DFT results

short-circuited TiN(111)/Hf0.5Zr0.5O2(001)/TiN(111) capacitor with a polar Pca2_1 film and Ti-terminated electrodes, 8 cation planes thick, ordered alloy, rock-salt TiN strained to fit the film, abrupt single-domain model, polarization counted from cubic fluorite, with 1/6 O removed for each outermost cation at its top interface, polarized toward the top interface by r2SCAN+rVV10 (remark: not checked against measurements; a band edge is near the Fermi level in r2SCAN+rVV10, so carriers may spill into the film) => out-of-plane polarisation at the film centre normalised to the bulk value 89 %
MFM capacitor at 0 V (ferroelectric: Pca21 ZrO2 (001), both electrodes: Si-terminated CoSi2 (001)), 8 cation planes thick, fluorite-type CoSi2 strained to fit the film, abrupt single-domain model, polarization counted from cubic fluorite by r2SCAN+rVV10 (remark: not checked against measurements) => out-of-plane polarisation at the film centre normalised to the bulk value 102 %
a shorted capacitor of polar (Pca21) ZrO2 (001) between V(110) electrodes, 8 cation planes thick, bcc V strained to fit the film, abrupt single-domain model, polarization counted from cubic fluorite by r2SCAN+rVV10 (remark: not checked against measurements; a band edge is near the Fermi level in r2SCAN+rVV10, so carriers may spill into the film) => out-of-plane polarisation at the film centre normalised to the bulk value 86 %
MFM capacitor at V = 0 (film: Pca21 Hf0.5Zr0.5O2 (001), both electrodes: W (110)), 8 cation planes thick, ordered alloy, bcc W strained to fit the film, abrupt single-domain model, polarization counted from cubic fluorite, with 1/6 O removed for each outermost cation at its top interface, polarized away from the top interface by r2SCAN+rVV10 (remark: not checked against measurements) => out-of-plane polarisation at the film centre normalised to the bulk value 108 %